compound, system, method, remark, dissociation energy at 0 K [eV]
gas-phase dissociation BH2(OEt)⁺ → BH(OEt)⁺ + H, -, ωB97M-V//ωB97X-D3(BJ), not checked against measurements, 0.39
gas-phase elimination of atomic bromine from PtBr₂(CO)⁺ yielding PtBr(CO)⁺, -, ωB97M-V//ωB97X-D3(BJ), not checked against measurements, 2.11
gas-phase dissociation Si(allyl)F3⁺ → SiF3 + allyl⁺, -, ωB97M-V//ωB97X-D3(BJ), not checked against measurements, 2.22
gas-phase dissociation SiH2(SiMe3)⁻ → SiH(SiMe3)⁻ + H, -, ωB97M-V//ωB97X-D3(BJ), not checked against measurements, 3.28
gas-phase dissociation GaMe(NMe2)2⁻ → Ga(NMe2)2 + CH3⁻, -, ωB97M-V//ωB97X-D3(BJ), not checked against measurements; the ion is at best metastable, 3.14
gas-phase dissociation GeEt3Cl⁺ → GeEt3 + Cl⁺, -, ωB97M-V//ωB97X-D3(BJ), not checked against measurements, 8.70
removal of one neutral SH fragment from the free Y(SH)₂⁻ ion to leave Y(SH)⁻, -, ωB97M-V//ωB97X-D3(BJ), not checked against measurements, 4.58
the gas-phase dissociation CH2FCHF2⁺ → CH2FCHF + F⁺, "parent molecule: 1,1,2-trifluoroethane", ωB97M-V//ωB97X-D3(BJ), not checked against measurements, 11.13
gas-phase dissociation PH2(NHtBu)⁺ → PH(NHtBu) + H⁺, -, ωB97M-V//ωB97X-D3(BJ), not checked against measurements, 8.72
gas-phase dissociation Zr(vinyl)Cl3⁻ → Zr(vinyl)Cl2⁻ (rearranged) + Cl, -, ωB97M-V//ωB97X-D3(BJ), not checked against measurements, 3.95
gas-phase fragmentation of the SnH₂(OH)⁻ anion to H⁻ and neutral SnH(OH), -, ωB97M-V//ωB97X-D3(BJ), not checked against measurements, 2.81
gas-phase dissociation Si(nPr)Cl2⁻ → Si(nPr)Cl⁻ + Cl, -, ωB97M-V//ωB97X-D3(BJ), not checked against measurements, 4.78
gas-phase dissociation SbCl2(SMe)⁻ → SbCl2 + SMe⁻, -, ωB97M-V//ωB97X-D3(BJ), not checked against measurements, 2.39
gas-phase dissociation SnCl3(SMe)⁻ → SnCl2(SMe) + Cl⁻, -, ωB97M-V//ωB97X-D3(BJ), not checked against measurements, 2.12
gas-phase dissociation SnCl2(OEt)⁻ → SnCl(OEt) + Cl⁻, -, ωB97M-V//ωB97X-D3(BJ), not checked against measurements, 2.04
gas-phase dissociation AlMe(tBu)⁺ → AlMe + tBu⁺, -, ωB97M-V//ωB97X-D3(BJ), not checked against measurements, 1.95
removal of one neutral CF₃ fragment from the free W(CF₃)Cl₅⁻ ion to leave WCl₅⁻, -, ωB97M-V//ωB97X-D3(BJ), not checked against measurements; far from the other functionals, 1.71
C⁺ + O dissociation channel of isolated CO⁺, -, ωB97M-V//ωB97X-D3(BJ), not checked against measurements, 8.22
gas-phase dissociation SiH(NHtBu)⁺ → Si(NHtBu) + H⁺, -, ωB97M-V//ωB97X-D3(BJ), not checked against measurements, 8.75
fragmentation pathway [HfCl₃(OSiH₃)]⁺ → HfCl₂(OSiH₃) + [Cl]⁺ (gas phase), -, ωB97M-V//ωB97X-D3(BJ), not checked against measurements, 7.42
gas-phase dissociation AlMe2(vinyl)⁺ → AlMe2 + C2H3⁺, -, ωB97M-V//ωB97X-D3(BJ), not checked against measurements, 3.63
removal of one neutral SH fragment from the free As(SH)₂⁻ ion to leave As(SH)⁻, -, ωB97M-V//ωB97X-D3(BJ), not checked against measurements, 2.97
the gas-phase dissociation SiCl3(O2CH)⁺ → SiCl3 + O2CH⁺ (rearranged), -, ωB97M-V//ωB97X-D3(BJ), not checked against measurements, 1.98
gas-phase dissociation MoCp(allyl)(CO)2⁺ → MoCp(CO)2 + allyl⁺, -, ωB97M-V//ωB97X-D3(BJ), not checked against measurements, 4.72